DFT results

formula  case  theory  remark  piezoelectrically stiffened longitudinal sound velocity along the c axis [km s⁻¹]
wurtzite AlN co-doped with Ca (16.7% of cation sites) and Hf (16.7% of cation sites)  (0001) thin film under 0% biaxial strain, one quasirandom Al32Ca8Hf8N48 supercell  r2SCAN+rVV10  not checked against measurements  7.31
Y-doped wurtzite GaN with Y on 8.33% of cation sites  (0001) thin film under +3% biaxial strain, one quasirandom Ga44Y4N48 supercell  r2SCAN+rVV10  not checked against measurements  7.34
Lu-doped wurtzite GaN with Lu on 8.33% of cation sites  relaxed lattice parameters and positions (zero stress), one Ga44Lu4N48 SQS, no configurational averaging  HSE06 hybrid DFT  not checked against measurements  7.33
wurtzite GaN co-doped with Be (12.5% of cation sites) and Sn (12.5% of cation sites)  relaxed lattice parameters and positions (zero stress), one Ga36Be6Sn6N48 SQS, no configurational averaging  DFT-LDA  not checked against measurements  7.82
wurtzite Al0.67Sc0.33N with substitutional Mg on 6.25% of cations, charge-compensated by N vacancies on 2.08% of the N sublattice  relaxed lattice parameters and positions (zero stress), one Al29Sc16Mg3N47 SQS, no configurational averaging  HSE06 hybrid DFT  -  8.54
wurtzite AlN with Ga on 4.17% of the cation sites and Lu on 4.17% of the cation sites  stress-free, one quasi-random Al44Ga2Lu2N48 cell  DFT-LDA  -  9.88
Mg-doped wurtzite ZnO with Mg on 66.7% of cation sites  (0001) thin film under 0% biaxial strain, one quasirandom Mg32Zn16O48 supercell  DFT (PBEsol)  not checked against measurements  7.15
wurtzite AlN with a La cation site fraction of 25% and every dopant column along c fully occupied  relaxed lattice, Al36La12N48 simulation cell  r2SCAN+rVV10  -  8.41
wurtzite GaN co-doped with Li (12.5% of cation sites) and Si (25% of cation sites)  relaxed lattice parameters and positions (zero stress), one Ga30Si12Li6N48 SQS, no configurational averaging  r2SCAN meta-GGA  not checked against measurements  8.61
Sc-doped wurtzite AlN with Sc on 16.7% of cation sites  (0001) thin film under -1% biaxial strain, one quasirandom Al40Sc8N48 supercell  r2SCAN+rVV10  not checked against measurements  10.11
wurtzite AlN co-doped with Zn (8.33% of cation sites) and Ti (8.33% of cation sites)  (0001) thin film under -1% biaxial strain, one quasirandom Al40Zn4Ti4N48 supercell  r2SCAN+rVV10  not checked against measurements  10.26
Lu-doped wurtzite Ga0.75Sc0.25N with Lu on 2.08% of cation sites  relaxed lattice parameters and positions (zero stress), one Ga35Sc12LuN48 SQS, no configurational averaging  r2SCAN meta-GGA  not checked against measurements  7.18